[TM] (110)-oriented orthorhombic PtAu3 surface [Pmmm, #47], t_film = 4.6 Å: near-Fermi-level density of states (DOS, window half-width ≈ 0.2 eV) = 0.700 states/eV per atom